First-principles data

- InAl3As4 (P-43m, #215), As-site B (B_As), ordered phase of the alloy: hybrid DFT (HSE06) q_max (stable charge states) 0.00 e, lowest charge state that is stable -2 e
- Al8SbAs7 (F-43m, #216), Al-site Au (Au_Al), ordered-alloy host, Wyckoff position 16e, coordinated by 3 As and 1 Sb (mean bond length 2.49 Å): hybrid DFT (HSE06) q_max (stable charge states) 1 e
- GaAl3P4 (P-43m, #215), Ga-site Cr (Cr_Ga), ordered phase of the alloy: r2SCAN with HSE06 band edges (remark: this method missed its lab check) q_max (stable charge states) 1 e
- Al7BN8 (Cm, #8), B-site Ir (Ir_B), ordered phase of the alloy: hybrid DFT (HSE06) q_max (stable charge states) 2 e
- zincblende aluminum phosphide (F-43m, #216), Al-site Cu (Cu_Al): hybrid DFT (HSE06) (remark: a charge may not be stable; this method missed its lab check) q_max (stable charge states) 1 e
- rhombohedral perovskite lanthanum aluminate, Mo in an interstitial position (Mo_i): hybrid DFT (HSE06) (remark: a lower state may be missing; the guest may have taken a host atom's site; a further charge may be stable; this method missed its lab check) q_max (stable charge states) 6 e
- zirconium silicate (I41/amd, #141), Si-site Cu (Cu_Si): DD-RSH-CAM (remark: this method missed its lab check) q_max (stable charge states) 1 e, lowest charge state that is stable -3 e
- alpha-bismuth telluride, Ni in an interstitial position (Ni_i): r2SCAN+rVV10 with HSE06 band edges (remark: a lower state may be missing; a charge may not be stable; this method missed its lab check) q_max (stable charge states) 2 e
- Mg3CdTe4 (P-43m), Sc on Mg's site, an ordered alloy: r2SCAN+rVV10 with HSE06 band edges (remark: a further charge may be stable; this method missed its lab check) q_max (stable charge states) 1 e, lowest charge state that is stable 0.00 e
- MgZnO2 (Pmc21), H on O's site, an ordered alloy, on the 2a site with 2 Mg + 2 Zn neighbours at a mean 1.98 Å: DD-RSH-CAM (remark: this method missed its lab check) q_max (stable charge states) 1 e, lowest charge state that is stable 0.00 e
- Ga7AlAs8 (F-43m, #216), Al-site Ba (Ba_Al), ordered phase of the alloy: DD-RSH-CAM (remark: this method missed its lab check) q_max (stable charge states) 1 e, lowest charge state that is stable -1 e
- 2H-molybdenum diselenide, Mo-site vanadium: r2SCAN+rVV10 with HSE06 band edges (remark: a further charge may be stable; this method missed its lab check) q_max (stable charge states) 0.00 e, lowest charge state that is stable -1 e
- ferroelectric orthorhombic zirconia, Zr-site K (K_Zr): DD-RSH-CAM (remark: a further charge may be stable) q_max (stable charge states) 3 e, lowest charge state that is stable -3 e
- magnesium aluminate spinel (Fd-3m, #227), Al-site Ni (Ni_Al): r2SCAN with HSE06 band edges (remark: a further charge may be stable; this method missed its lab check) q_max (stable charge states) 1 e, lowest charge state that is stable -1 e
- wurtzite CdS (P63mc), Br on S's site: hybrid DFT (HSE06) (remark: this method missed its lab check) q_max (stable charge states) 1 e, lowest charge state that is stable 0.00 e
- InAlP2 (P-4m2, #115), Al-site Sb (Sb_Al): hybrid DFT (HSE06) q_max (stable charge states) 2 e, lowest charge state that is stable -1 e
- tetragonal barium titanate (P4mm, #99), Ba-site Er (Er_Ba): r2SCAN with HSE06 band edges (remark: the perfect host is probably unstable at 0 K; a further charge may be stable; this method missed its lab check) q_max (stable charge states) 1 e, lowest charge state that is stable 0.00 e
- luzonite Ga3AlAs4, Ga-site W (W_Ga), ordered phase of the alloy: hybrid DFT (HSE06) q_max (stable charge states) 1 e
- ScAl7N8 (Cm, #8), Sc-site Be (Be_Sc), ordered phase of the alloy: DD-RSH-CAM (remark: a further charge may be stable; this method missed its lab check) q_max (stable charge states) 0.00 e
- Al4Sb3As (P-43m), Cd on Al's site, an ordered alloy: hybrid DFT (HSE06) (remark: a further charge may be stable; not checked against measurements) q_max (stable charge states) 0.00 e, lowest charge state that is stable -1 e
- stibnite antimony trisulfide (Pnma, #62), H in an interstitial position (H_i): hybrid DFT (HSE06) (remark: a lower state may be missing) q_max (stable charge states) 1 e, lowest charge state that is stable -1 e
- MgZn3Se4 (P-43m, #215), Zn-site W (W_Zn), ordered phase of the alloy: hybrid DFT (HSE06) q_max (stable charge states) 2 e, lowest charge state that is stable 0.00 e
- Dy2O3 (Ia-3), Ru on Dy's site, on the 8a site with 6 O neighbours at a mean 2.28 Å: r2SCAN with HSE06 band edges (remark: a charge may not be stable; the carriers may be the host's own; a further charge may be stable) q_max (stable charge states) 4 e
- silicon carbodiimide nitride (Aea2, #41), Si-site Ta (Ta_Si): r2SCAN with HSE06 band edges (remark: a further charge may be stable; this method missed its lab check) q_max (stable charge states) 1 e
- B-niobium pentoxide (C2/c, #15), F in an interstitial position (F_i): hybrid DFT (HSE06) (remark: a lower state may be missing; the guest may have taken a host atom's site; a further charge may be stable; this method missed its lab check) q_max (stable charge states) 4 e
- cubic zinc sulfide, Cr in an interstitial position (Cr_i): r2SCAN with HSE06 band edges (remark: a lower state may be missing; a further charge may be stable; a charge may not be stable) q_max (stable charge states) 3 e
- InAl3P4 (P-43m, #215), In-site Cu (Cu_In), ordered phase of the alloy: hybrid DFT (HSE06) (remark: a charge may not be stable; this method missed its lab check) q_max (stable charge states) 1 e
- MgZnSe2 (P-4m2, #115), Mg-site Fe (Fe_Mg), ordered phase of the alloy: DD-RSH-CAM (remark: this method missed its lab check) q_max (stable charge states) 1 e, lowest charge state that is stable 0.00 e
- zincblende cadmium telluride, Na in an interstitial position (Na_i): DD-RSH-CAM (remark: a lower state may be missing; this method missed its lab check) q_max (stable charge states) 1 e, lowest charge state that is stable 0.00 e
- orthorhombic lead zirconate, Zr-site Be (Be_Zr): hybrid DFT (HSE06) (remark: a further charge may be stable) q_max (stable charge states) 0.00 e, lowest charge state that is stable -2 e
- cubic boron arsenide (F-43m, #216), As-site I (I_As): hybrid DFT (HSE06) q_max (stable charge states) 2 e, lowest charge state that is stable 0.00 e
- Ga3AlP4 (P-43m, #215), Al-site Pt (Pt_Al), ordered phase of the alloy: r2SCAN with HSE06 band edges (remark: a charge may not be stable) q_max (stable charge states) 2 e, lowest charge state that is stable -3 e